{"compound": "CsIn3O5", "space_group": "Pnma", "method": "TASK", "calculated band gap [eV]": 3.1}
{"compound": "NaAl5Ti2O12", "space_group": "Pba2", "method": "HSE", "calculated band gap [eV]": 4.2}
{"compound": "CdGa4Sb4Se", "space_group": "R3m", "method": "G0W0 with spin-orbit coupling", "calculated band gap [eV]": 0.4}
{"compound": "alpha-NbO2", "space_group": "I41/a", "observed": "band gap 0.88 eV", "method": "r2SCANh", "calculated band gap [eV]": 1.4}